Computed values

KBaVS4 (P2_1/m) by r2SCAN+rVV10 -> average partial charge on potassium by Bader partitioning 0.85 e, average partial charge on barium by Bader partitioning 1.49 e, average partial charge on vanadium by Bader partitioning 1.60 e, average partial charge on sulfur by Bader partitioning -0.98 e
Gd3PdAl3Ge2 (P-62m) by DFT (r2SCAN) -> average partial charge on gadolinium by Bader partitioning 1.41 e, average partial charge on palladium by Bader partitioning -2.66 e, average partial charge on aluminum by Bader partitioning 0.82 e, average partial charge on germanium by Bader partitioning -2.02 e
Ca4TaN4 (P-1) by DFT (r2SCAN) -> average partial charge on calcium by Bader partitioning 1.39 e, average partial charge on tantalum by Bader partitioning 2.28 e, average partial charge on nitrogen by Bader partitioning -1.88 e
SrRhAsF (P4/nmm) by DFT (r2SCAN) -> average partial charge on strontium by Bader partitioning 1.60 e, average partial charge on rhodium by Bader partitioning -0.31 e, average partial charge on arsenic by Bader partitioning -0.42 e, average partial charge on fluorine by Bader partitioning -0.87 e
C12H13CuN3O8 (P-1) by r2SCAN+rVV10 -> average partial charge on nitrogen by Bader partitioning -0.42 e, average partial charge on hydrogen by Bader partitioning 0.30 e, average partial charge on copper by Bader partitioning 1.25 e, average partial charge on carbon by Bader partitioning 0.38 e, average partial charge on oxygen by Bader partitioning -1.06 e
RbLiBeH4 (P2_1/m) by DFT (r2SCAN) -> average partial charge on rubidium by Bader partitioning 0.81 e, average partial charge on lithium by Bader partitioning 0.89 e, average partial charge on beryllium by Bader partitioning 1.61 e, average partial charge on hydrogen by Bader partitioning -0.83 e
Ti2Co5SiB2 (P4/mbm) by DFT (r2SCAN) -> average partial charge on titanium by Bader partitioning 1.48 e, average partial charge on cobalt by Bader partitioning -0.41 e, average partial charge on silicon by Bader partitioning 0.21 e, average partial charge on boron by Bader partitioning -0.57 e
AuSc3N2 (P6_3/mmc) by DFT (r2SCAN) -> average partial charge on gold by Bader partitioning -1.33 e, average partial charge on scandium by Bader partitioning 1.74 e, average partial charge on nitrogen by Bader partitioning -1.94 e
CsRbPdI4 (Pmmm) by r2SCAN+rVV10 -> average partial charge on cesium by Bader partitioning 0.81 e, average partial charge on rubidium by Bader partitioning 0.83 e, average partial charge on palladium by Bader partitioning 0.18 e, average partial charge on iodine by Bader partitioning -0.46 e
C28H28Br2N2O12 (P-1) by r2SCAN+rVV10 -> average partial charge on carbon by Bader partitioning 0.31 e, average partial charge on hydrogen by Bader partitioning 0.34 e, average partial charge on oxygen by Bader partitioning -1.26 e, average partial charge on nitrogen by Bader partitioning -1.38 e, average partial charge on bromine by Bader partitioning -0.04 e
Gd2NCl3 (Pbcn) by DFT (r2SCAN) -> average partial charge on gadolinium by Bader partitioning 2.01 e, average partial charge on nitrogen by Bader partitioning -1.71 e, average partial charge on chlorine by Bader partitioning -0.77 e
Sr3Pd2Zn4 (C2/m) by DFT (r2SCAN) -> average partial charge on strontium by Bader partitioning 1.37 e, average partial charge on palladium by Bader partitioning -1.21 e, average partial charge on zinc by Bader partitioning -0.42 e